Calculated properties

ordered Mg0.5Cd0.5O (No. 123)
functional: PBE
remark: doubtful: it includes the strain energy of another functional's geometry
ΔE_mix vs. Fm-3m MgO and Fm-3m CdO: 131.0 meV/atom

Mg3CdO4 (Pm-3m)
functional: PBE
remark: doubtful: it includes the strain energy of another functional's geometry
ΔE_mix vs. Fm-3m MgO and Fm-3m CdO: 117.8 meV/atom

MgCd3O4 (Pm-3m)
functional: LDA
remark: doubtful: it includes the strain energy of another functional's geometry
ΔE_mix vs. Fm-3m MgO and Fm-3m CdO: 86.45 meV/atom